The (001) surface of Pd2B (Pnnm) (4.7 Å film) was studied in BEEF-vdW, where its work function φ equals 5.00 eV.

Within EV93, a (010)-oriented NiLa₃Si₃ surface (Imm2) (8.7 Å film) is found to have a work function φ of 2.85 eV.

Within DFT-PBEsol, a (100)-oriented IrTi₂Ge₂ surface (P4/mnc) (9.6 Å film) is found to have a work function φ of 3.99 eV.

A (110) film of TiCoNiCu (about 8 Å thick, with Mo for the outermost Cu) was studied in DFT-PBEsol, where its work function φ equals 4.32 eV.

Within HISS, a (101̄0)-oriented Co₃Sc₂Si surface (P6₃/mmc) (12.9 Å film) is found to have a work function φ of 3.74 eV.

Within DFT-r2SCAN, Vac_V[0] in a sheet of VSe₂H (48-atom cell) is found to have a work function φ of 5.66 eV.

Within HISS, a (100)-oriented BiSb₃Te₆ surface (Imm2) (6.5 Å film) is found to have a work function φ of 4.76 eV.

Within WC, a (111)-oriented body-centered cubic strontium surface (8.1 Å film) is found to have a work function φ of 1.00 eV. In experiments on Sr (Fm-3m), the work function is 2.6 eV (value at 0 K).

Within DFT-r2SCAN, a (001)-oriented Ni₂Nb surface (I4/mmm) (3.9 Å film) is found to have a work function φ of 4.91 eV.

a (010)-oriented Al₆CuNiPt₂ surface (Cm) (4.1 Å film) was studied in GAM, where its work function φ equals 4.50 eV.

Within r²SCAN+SOC, the (100) surface of V5GaAl2 (I4/mmm) (5.5 Å film) is found to have a work function φ of 4.55 eV.

Within DFT-r2SCAN, a (0001)-oriented W₃Nb₄ surface (R3̄m) (13.0 Å film) is found to have a work function φ of 4.15 eV.